First-principles data

When La2WO4(TeO3)2 (C2/c) is calculated with r2SCAN, the Bader partial charge averaged over La sites is 2.27 e, the Bader partial charge averaged over W sites is 3.05 e, the Bader partial charge averaged over Te sites is 2.37 e and the Bader partial charge averaged over O sites is -1.23 e.

We ran r2SCAN+rVV10 on NaAg5Cl8 (I-4) and found that its absorptive part ε2 of the interband dielectric function averaged from 800 to 2500 nm is 5.1.